First-principles data

monoclinic F2O3P4Si2 [P2_1]; r2SCAN+rVV10 with independent particles and HSE06's gap, at long wavelengths; static birefringence Δn (IPA): 0.577; n(0) (IPA): 2.25
K2HgSnTe4 [I-42m]; r2SCAN+rVV10 with independent particles and HSE06's gap, at long wavelengths; static birefringence Δn (IPA): 0.414; n(0) (IPA): 2.88
trigonal BiIS [P3m1]; r2SCAN+rVV10 with independent particles and r2SCAN+rVV10's gap, at long wavelengths; static birefringence Δn (IPA): 0.244; n(0) (IPA): 3.10
rhombohedral AsB3Se6 [R-3]; r2SCAN with independent particles and HSE06's gap, at long wavelengths; static birefringence Δn (IPA): 0.280; n(0) (IPA): 2.13
monoclinic P2S6Zn2 [C2/m]; r2SCAN+rVV10 with independent particles and HSE06's gap, at long wavelengths; static birefringence Δn (IPA): 0.333; n(0) (IPA): 2.49
tetragonal AsKMg [P4/nmm]; r2SCAN+rVV10 with independent particles and r2SCAN+rVV10's gap, at long wavelengths; static birefringence Δn (IPA): 0.045; n(0) (IPA): 2.57
orthorhombic HgMg2Te3 [Imm2]; r2SCAN+rVV10 with independent particles and r2SCAN+rVV10's gap, at long wavelengths; static birefringence Δn (IPA): 0.042; n(0) (IPA): 2.66
cubic Br6Rb2S [Fm-3m]; r2SCAN+rVV10 with independent particles and r2SCAN+rVV10's gap, at long wavelengths; static birefringence Δn (IPA): 0.000; n(0) (IPA): 2.57